We ran HSE06@PBE on BeBr2 in Ibam (+1.5% uniaxial strain along [001]) and found that its calculated min. direct gap is 6.593 eV.